Simulation summary

We ran DFT (LDA) on tetragonal Ti4O5 (I4/m, no. 87) and found that its average DOS within approximately ±0.2 eV of the Fermi level is 0.441 states/eV per atom.
When rhombohedral Hf4C3N(11-20) surface (R-3m, no. 166) (d_slab = 4.9 Å) is calculated with DFT (LDA), the average DOS within approximately ±0.2 eV of the Fermi level is 0.506 states/eV per atom.